HSE06 ΔSCF on r2SCAN+rVV10 geometries predicts that a Hf atom (bonded to 3 N and 5 C, and to 2 O of the surface) of intact adsorbed HfCp(NMe2)3 on bare monoclinic HfO2(-111) (coverage 0.76 per nm²) (remark: its lab check passed, but had no case like this; its calibration, in a metal, may not carry over; less sure for a transition metal in a compound) has a Hf 4f7/2 core-electron binding energy (CEBE) from the adsorbate-free substrate's vacuum level on a scale anchored to one measured line of 21.12 eV.
HSE06 ΔSCF on r2SCAN+rVV10 geometries predicts that a Hf atom (in C6H18HfN3; bonded to 3 N, and to Ge of the surface) of the adsorbed product of the step Ge-H* + Hf(NMe2)4 → Ge-Hf(NMe2)3* + HNMe2 on Ge(100)-(2×1), with one H on each dimer atom (coverage 0.78 per nm²) (remark: its lab check passed, but had no case like this; its calibration, in a metal, may not carry over; the product may have lower forms; less sure, as electrons probably drifted into a level that the hole pulls down; less sure for a transition metal in a compound) has a Hf 4f7/2 core-electron binding energy (CEBE) from the adsorbate-free substrate's vacuum level on a scale anchored to one measured line of 19.97 eV.